formula, space group, functional, result, lab value
Ru5H, C2/m, r²SCAN, crystallographic density D_x 11.81 g/cm^3; energy relative to competing phases 72 meV per atom; E_coh per atom 5.56 eV/atom; density of states at the Fermi level 0.75 per eV per atom, -
Ga6Au2AgLi3O12, P-31m, r²SCAN, crystallographic density D_x 7.55 g/cm^3; energy relative to competing phases 28 meV per atom; E_coh per atom 4.51 eV/atom, -
BaSe3, P-421m, r2SCAN+rVV10, crystallographic density D_x 5.52 g/cm^3; energy relative to competing phases -43 meV per atom; E_coh per atom 3.85 eV/atom, "density 5.52 g/cm³ (BaS3 type, X-ray powder diffraction)"
PtNiP4, Pna21, r²SCAN, crystallographic density D_x 7.16 g/cm^3; energy relative to competing phases 28 meV per atom; E_coh per atom 4.57 eV/atom, -
Cu16Cd7PdSi8Te8S24, Cm, r2SCANh, crystallographic density D_x 4.86 g/cm^3; energy relative to competing phases 65 meV per atom, -
MnBiSbSe2S2, P21, r2SCAN+rVV10, crystallographic density D_x 5.79 g/cm^3; E_coh per atom 3.46 eV/atom, -
Mg2SeS, P4/mmm, r2SCAN+rVV10, crystallographic density D_x 3.51 g/cm^3; energy relative to competing phases 22 meV per atom; E_coh per atom 3.92 eV/atom, -
Y5GaTe4, C2/m, r2SCAN+rVV10, crystallographic density D_x 5.96 g/cm^3; energy relative to competing phases 8 meV per atom; E_coh per atom 4.94 eV/atom; density of states at the Fermi level 0.34 per eV per atom, -
V8Sn2PaGdO28, P-1, r²SCAN, crystallographic density D_x 3.54 g/cm^3; energy relative to competing phases 8 meV per atom; E_coh per atom 5.96 eV/atom, -
SnGa5TlTa22C16, P3m1, r²SCAN, crystallographic density D_x 13.53 g/cm^3; energy relative to competing phases 33 meV per atom; E_coh per atom 7.63 eV/atom; density of states at the Fermi level 0.25 per eV per atom, -
AcBO3, P21/m, r²SCAN, crystallographic density D_x 6.78 g/cm^3; energy relative to competing phases 16 meV per atom; E_coh per atom 7.00 eV/atom, -
KNa11Rh6F36, R3, r²SCAN, crystallographic density D_x 3.76 g/cm^3; energy relative to competing phases 28 meV per atom; E_coh per atom 3.78 eV/atom, -
V12Cu7O33, P-1, r2SCAN+U, crystallographic density D_x 4.42 g/cm^3; energy relative to competing phases 26 meV per atom, -
Cs8Zr4Ti12O35Te, P1, r²SCAN, crystallographic density D_x 4.02 g/cm^3; E_coh per atom 6.19 eV/atom, -
verbeekite (PdSe2), -, r2SCAN+rVV10, crystallographic density D_x 7.17 g/cm^3; energy relative to competing phases -47 meV per atom; E_coh per atom 3.61 eV/atom; density of states at the Fermi level 0.04 per eV per atom, "PdSe2 (distorted pyrite-type orthorhombic, Pbca): density 6.77 g/cm³"
ZnLa2O4, I4/mmm, r²SCAN, crystallographic density D_x 6.60 g/cm^3; energy relative to competing phases 69 meV per atom; E_coh per atom 5.99 eV/atom, -
Al2Li3SbTe2Br2, I-4m2, r2SCAN+rVV10, crystallographic density D_x 3.69 g/cm^3; energy relative to competing phases 22 meV per atom; E_coh per atom 3.36 eV/atom, -
V2AsTe3I, P3m1, r2SCAN+D4, crystallographic density D_x 5.99 g/cm^3, -
K3Er2P3O12, C2/c, r²SCAN, crystallographic density D_x 4.12 g/cm^3; energy relative to competing phases 28 meV per atom, -
PdSeS, P212121, r2SCAN+rVV10, crystallographic density D_x 5.86 g/cm^3; energy relative to competing phases 14 meV per atom; E_coh per atom 3.73 eV/atom, -
Li4OCl2, I4/mmm, r²SCAN, crystallographic density D_x 2.06 g/cm^3; energy relative to competing phases 14 meV per atom; E_coh per atom 3.70 eV/atom, -
NbTiB2, Cmcm, r²SCAN, crystallographic density D_x 6.15 g/cm^3; E_coh per atom 6.74 eV/atom; density of states at the Fermi level 0.331 per eV per atom, -
AuMo2Ti, P4/mmm, r²SCAN, crystallographic density D_x 11.27 g/cm^3; energy relative to competing phases 29 meV per atom; E_coh per atom 5.08 eV/atom; density of states at the Fermi level 0.42 per eV per atom, -
Nb2Ba2O7, Imma, r2SCAN+rVV10, crystallographic density D_x 5.86 g/cm^3; energy relative to competing phases 80 meV per atom; E_coh per atom 6.59 eV/atom, -
AlBa3HO4, I4/mcm, r2SCAN+rVV10, crystallographic density D_x 5.66 g/cm^3; energy relative to competing phases 22 meV per atom; E_coh per atom 5.42 eV/atom, -
ZnGe3O7, P-1, r²SCAN, crystallographic density D_x 6.23 g/cm^3; E_coh per atom 4.72 eV/atom, -
V2Si4O13, C2, r2SCAN+U, crystallographic density D_x 2.37 g/cm^3; energy relative to competing phases 39 meV per atom, -
Nb5Hf2C5, P-1, r²SCAN, crystallographic density D_x 9.17 g/cm^3; energy relative to competing phases 42 meV per atom; E_coh per atom 7.65 eV/atom; density of states at the Fermi level 0.42 per eV per atom, -
Ni4CaO8, R-3m, r2SCAN+U, crystallographic density D_x 4.32 g/cm^3; energy relative to competing phases 24 meV per atom, -
Hg2Hf3N2, R-3m, r²SCAN, crystallographic density D_x 14.50 g/cm^3; energy relative to competing phases 57 meV per atom; E_coh per atom 5.33 eV/atom; density of states at the Fermi level 0.43 per eV per atom, -
Al4Ga4GeSiSb4Te2, P222, r2SCAN+rVV10, crystallographic density D_x 4.64 g/cm^3; E_coh per atom 3.47 eV/atom, -
RbBaCaTeO5F, P4/nmm, r²SCAN, crystallographic density D_x 5.34 g/cm^3; energy relative to competing phases 12 meV per atom; E_coh per atom 4.70 eV/atom, -